Simulation summary

TiO2:S (rutile, 1 S_O in 16 f.u.), stress-free, space group Fmm2, the ideal rutile cell's axes a ≤ b by DFT-PBEsol (remark: the same calculation in PBEsol on the r2SCAN+rVV10 structure missed its lab check; the rutile cell can't hold a distortion that may lower it) -> a-axis high-frequency permittivity ε_∞ 7.29, ε^∞_bb 7.29, ε_∞ (E ∥ c) 9.18
niobium(III) nitride (NbN) [P-6m2], Ni atom occupying a N lattice site by optB86b-vdW on r²SCAN geometries (remark: not checked against measurements) -> defect formation energy of dissolved Ni, chemical potentials set by bulk Ni and N2 7.20 eV
Si0.5Ge0.5(100)-p(2×2) (clean, asymmetric-dimer model), Ru atom (bonded to 8 C, and to Si and Ge of the surface) of intact adsorbed RuCp2, at a coverage of 0.82/nm² by HSE06 ΔSCF on r²SCAN+rVV10 geometries (remark: not checked against measurements; one random arrangement of the alloy; partly dissociated, with a bond stretched by over 18%; less sure for a transition metal in a compound) -> core-level Ru 3d5/2 binding-energy shift (relative to Ru bonded to 10 C in gaseous RuCp2) -0.31 eV
vanadium at the [1-10] tilt Σ11 (113) symmetric coincidence-site-lattice grain boundary in FCC Cu, one impurity atom per 0.85 nm² by DFT-PBEsol (remark: only its sign in r2SCAN was checked against measurements) -> Rice-Wang ΔW_sep per solute, most favorable free-surface site on either side of the fracture (< 0 embrittling) -0.06 eV